formula	case	functional	ionization energy without geometry relaxation [eV]
gaseous NClBr2	name: dibromochloroamine	CCSD(T)//ωB97X-D3(BJ)	9.94